Calculated properties

- orthorhombic barium copper antimonide BaCuSb2 (space group Cmcm): r2SCAN+rVV10 imaginary dielectric function ε2 (interband only) at 0.5 eV 25, imaginary dielectric function ε2 (interband only) at 0.75 eV 10, imaginary dielectric function ε2 (interband only) at 1 eV 9.9, imaginary dielectric function ε2 (interband only) at 1.25 eV 10, imaginary dielectric function ε2 (interband only) at 1.5 eV 12, imaginary dielectric function ε2 (interband only) at 2 eV 11
- trigonal MgCO3 (space group P321): r2SCAN+SOC valence-band spin splitting 1 meV, spin-splitting energy ΔE (CB) 0.00 meV
- tetragonal magnesium iridium germanide Mg2Ir2Ge (space group P4/mbm): r²SCAN formation energy -0.44 eV/atom
- C10H16N10OS2 (space group P-1): r2SCAN+rVV10 electron effective mass m* 6.90 mₑ
- C19H11Cl2MnN3 (space group P-1): r2SCAN+rVV10 splitting between the top valence band and the next same-spin band 0.01 eV, E_VBM − E_VBM(opposite spin) 1.09 eV
- triclinic C20H22AuF6N2O6Sb (space group P-1): r2SCAN+rVV10 shifted to the HSE06 gap optical absorption edge at 1 μm⁻¹ (direct transitions only) 3.87 eV, calculated excess of the optical onset over the energy gap 0.00 eV, optical absorption edge at 10 μm⁻¹ (direct transitions only) 3.89 eV, direct absorption coefficient at 589 nm 0.00 per μm, η_max of an ideal 0.5 μm thick solar cell (direct transitions only) 0.1 %
- orthorhombic Sr2SiSe4 (space group Ama2): r2SCAN+rVV10 shifted to the HSE06 gap refractive index in the long-wavelength limit 2.29, high-frequency dielectric constant ε∞ 5.23, refractive index n (λ = 589 nm) 2.39, birefringence in the long-wavelength limit 0.046, Δn(589 nm) 0.052, Abbe number 16
- rhombohedral nickel phosphide Ni7P3 (space group R-3): r²SCAN ωp 2.68 eV, rms electron group velocity at EF 2.66 ×10⁵ m/s, electrical resistivity times electron MFP 19.4 ×10⁻¹⁶ Ω m², minimum plasma frequency 2.59 eV, largest principal plasma frequency 2.86 eV, product of resistivity and electron mean free path along the most favourable axis 17.4 ×10⁻¹⁶ Ω m²
- Ba2Zn2As2O (space group C2/m): r²SCAN main component Vzz of the EFG tensor at Ba -3.87 ×10²¹ V/m², quadrupole asymmetry parameter for barium 0.71, absolute value of the nuclear quadrupole coupling constant of barium 22.1 MHz, highest nuclear quadrupole resonance frequency of barium 11.9 MHz, main component Vzz of the EFG tensor at Zn -2.68 ×10²¹ V/m², quadrupole asymmetry parameter for zinc 0.80
- monoclinic NaCeClF4 (space group C2/m): r²SCAN number of electrons in occupied 2p states per F atom 5.5, occupied F 2p band centre relative to the VBM -3.23 eV
- orthorhombic La4NTeSe2 (space group Cmcm): r2SCAN+rVV10 number of electrons in occupied 5s states per Te atom 1.6, Te 5s-band center vs. EF (occupied states) -11.92 eV, number of electrons in occupied 5p states per Te atom 4.5, Te 5p-band center vs. EF (occupied states) -3.63 eV, number of electrons in occupied 4p states per Se atom 4.4, Se 4p-band center vs. EF (occupied states) -4.28 eV
- BaIn11 (space group I41/amd): r²SCAN ωp 3.92 eV, rms electron group velocity at EF 6.07 ×10⁵ m/s, electrical resistivity times electron MFP 22.0 ×10⁻¹⁶ Ω m², minimum plasma frequency 3.83 eV, largest principal plasma frequency 4.10 eV, product of resistivity and electron mean free path along the most favourable axis 20.4 ×10⁻¹⁶ Ω m²
- monoclinic potassium strontium neptunium selenide K2SrNpSe4 (space group P2/m): r2SCAN+rVV10 mean K Bader volume 21.9 Å³, mean Sr Bader volume 19.2 Å³, mean Np Bader volume 20.9 Å³, mean Se Bader volume 40.5 Å³
- tetragonal Mg-Rh-In compound Mg2Rh3In (space group P4/mmm): r²SCAN main component Vzz of the EFG tensor at Mg 0.19 ×10²¹ V/m², quadrupole asymmetry parameter for magnesium 0.00, absolute value of the nuclear quadrupole coupling constant of magnesium 0.930 MHz, highest nuclear quadrupole resonance frequency of magnesium 0.279 MHz, main component Vzz of the EFG tensor at In -2.38 ×10²¹ V/m², quadrupole asymmetry parameter for indium 0.00
- IrNb3S6 (space group P6322): HSE calculated VBM–CBM gap 0.00 eV
- tetragonal Ni-Ir-Ga compound Ni5Ir4Ga4 (space group I4/m): r²SCAN Fermi-level DOS projected onto Ni 3d orbitals (per eV per Ni atom) 0.80, Fermi-level DOS projected onto Ir 5d orbitals (per eV per Ir atom) 0.70, Fermi-level DOS projected onto Ga 4s orbitals (per eV per Ga atom) 0.035, Fermi-level DOS projected onto Ga 4p orbitals (per eV per Ga atom) 0.13